Calculated properties

Task: estimate the r2SCAN result for CeMnSi (No. 129).
Answer: log-log slope of magnetic moment versus volume 0.63 and bulk modulus (K) 61.2 GPa

Q: What does r2SCAN give for Sr<sub>2</sub>PdAu<sub>3</sub>Zn<sub>4</sub> (No. 115)?
A: The Im ε<sub>inter</sub> at ħω = 0.5 eV is 94, the Im ε<sub>inter</sub> at ħω = 0.75 eV is 48, the Im ε<sub>inter</sub> at ħω = 1 eV is 37, the Im ε<sub>inter</sub> at ħω = 1.25 eV is 25, the Im ε<sub>inter</sub> at ħω = 1.5 eV is 19 and the Im ε<sub>inter</sub> at ħω = 2 eV is 12.

Task: estimate the r²SCAN+U+rVV10 result for Rb<sub>3</sub>Mn<sub>2</sub>Br<sub>2</sub>Cl<sub>5</sub> (No. 139).
Answer: average atomic basin volume of rubidium from Bader analysis 27.7 Å³, average atomic basin volume of manganese from Bader analysis 11.2 Å³, average atomic basin volume of bromine from Bader analysis 43.8 Å³ and average atomic basin volume of chlorine from Bader analysis 29.0 Å³

Q: What does HSE06 give for Gd<sub>2</sub>MnN<sub>3</sub> (No. 71)?
A: The theoretical band-gap energy is 1.13 eV.